harmonic transition-state theory on r2SCAN+rVV10//rev-vdW-DF2 run on the reaction Rh(cod)(Cp)* → Rh(cod)* + (Cp)* on Rh(111) precovered with 7.6 O per nm², 1.57 nm² cell, cod: 1,5-cyclooctadiene (remark: the same calculation in rev-vdW-DF2 missed its lab check on clean surfaces' barriers; the layer rearranges into a higher form than its reference, and a lower one may exist; the layer has a lower arrangement that the search missed; the energy of spin polarization is rev-vdW-DF2's; the search may have missed a lower arrangement of the layer; the path may rise further; only an estimate, as no saddle converged; the slab's lower magnetic state isn't used; may be too fast, as any rise to the separated fragments isn't counted) finished: log10 of the forward rate constant in s⁻¹ at 200 °C = 1.7, log10 of the forward rate constant in s⁻¹ at 300 °C = 3.8, log10 of the forward rate constant in s⁻¹ at 400 °C = 5.2